Task: estimate the HSE06 on r2SCAN geometries result for an extra Sb atom in hydrogenated amorphous silicon carbonitride (SiCN:H) with 39% H (Fermi level at mid-gap) (remark: not checked against measurements; the glass is a bond-switching model).
Answer: preferred charge state 0.00 e